DFT results

When Na substituting for Ca in CaAg2In2 [Fmmm] (1 in 6) is calculated with GGA-PBEsol, the lattice constant a is 6.070 Å, the lattice constant b is 6.106 Å, the lattice constant c is 25.10 Å, the mean distance from the doped site to its 16 nearest neighbours is 3.580 Å and the change in volume per atom is 0.093 %.

When TiHg intermetallic [P4/mmm] is calculated with r²SCAN, the lattice constant a is 2.997 Å, the lattice constant c is 4.133 Å, the density is 11.11 g/cm³, the mean distance to the nearest neighbour is 2.960 Å and the shortest distance between two atoms is 2.960 Å. Measurements on it find a = 3.01 Å (L1_0).

When Ti2SnN (titanium tin nitride) [P63/mmc] is calculated with r²SCAN, the lattice constant a is 3.155 Å and the lattice constant c is 13.42 Å.

When Mg2HfZrN4 [P2/m] is calculated with r²SCAN, the lattice constant a is 5.445 Å, the lattice constant b is 3.197 Å and the lattice constant c is 5.538 Å.

When ordered Rb2Se0.5Te0.5 [R-3m] is calculated with HSE, the lattice constant a is 5.880 Å, the lattice constant c is 28.79 Å, the density is 3.169 g/cm³, the mean distance to the nearest neighbour is 3.535 Å and the shortest distance between two atoms is 3.479 Å.

When Li substituting for Cu in Rh4CuAl3 intermetallic [Pmmm] (1/4 substitution) is calculated with r²SCAN, the lattice constant a is 2.969 Å, the lattice constant b is 4.191 Å, the lattice constant c is 8.373 Å, the mean distance from the doped site to its 14 nearest neighbours is 2.736 Å and the change in volume per atom is -0.193 %.

We ran r²SCAN on Sn7Ge4Si3 [Cm] and found that its lattice constant a is 7.439 Å, its lattice constant b is 4.295 Å and its lattice constant c is 24.85 Å.

When Sn substituting for Si (site 5 of 5) in HfCo2NiSi5 (hafnium cobalt nickel silicide) [P3m1] (1/20 substitution) is calculated with r²SCAN, the lattice constant a is 3.887 Å, the lattice constant c is 9.706 Å, the mean distance from the doped site to its 4 nearest neighbours is 2.478 Å and the change in volume per atom is 2.014 %.

We ran r²SCAN on S substituting for Se in Zr2Se [P63/mmc] (1 in 8) and found that its lattice constant a is 3.503 Å, its lattice constant c is 12.28 Å, its mean distance from the doped site to its 6 nearest neighbours is 2.713 Å and its change in volume per atom is -0.857 %.

We ran r²SCAN on Pb substituting for Ga in BaZn3Ga4 intermetallic [P4/mmm] (1/16 substitution) and found that its lattice constant a is 4.488 Å, its lattice constant c is 8.201 Å, its mean distance from the doped site to its 5 nearest neighbours is 2.806 Å and its change in volume per atom is 2.196 %.

When In5BAs6 [Pm] is calculated with r²SCAN, the lattice constant a is 7.246 Å, the lattice constant b is 4.169 Å, the lattice constant c is 10.23 Å, the density is 5.558 g/cm³, the mean distance to the nearest neighbour is 2.453 Å and the β of the conventional cell is 90.56 °.

When SrMg2InSn intermetallic [I4mm] is calculated with r²SCAN, the lattice constant a is 4.709 Å and the lattice constant c is 12.61 Å.

We ran r²SCAN on LaTa2Ru3 intermetallic [P4/mmm] and found that its lattice constant a is 3.154 Å and its lattice constant c is 10.81 Å.

When Zn substituting for Ge in Mo4GaGeC2 [P-6m2] (1 in 4) is calculated with r²SCAN, the lattice constant a is 3.090 Å, the lattice constant c is 12.81 Å, the mean distance from the doped site to its 6 nearest neighbours is 2.740 Å and the change in volume per atom is -0.300 %.

When Ge substituting for Al (site 2 of 3) in InGaAl3N5 (indium gallium aluminum nitride) [Cm] (1/9 substitution) is calculated with r²SCAN, the lattice constant a is 10.62 Å, the lattice constant b is 3.194 Å, the lattice constant c is 7.892 Å, the mean distance from the doped site to its 4 nearest neighbours is 1.902 Å and the change in volume per atom is 1.340 %.

We ran r²SCAN on Se substituting for As in ZnSnPAs [I212121] (1/8 substitution) and found that its lattice constant a is 5.760 Å, its lattice constant b is 5.785 Å, its lattice constant c is 11.60 Å, its mean distance from the doped site to its 4 nearest neighbours is 2.634 Å and its change in volume per atom is 1.062 %.